Simulation summary

PBEsol+D3(BJ) predicts that C3O2 [#64] has a calculated bandgap energy of 3.38 eV.
optB88-vdW gives Tl2H4AsPO8 [#5] a calculated bandgap energy of 4.19 eV.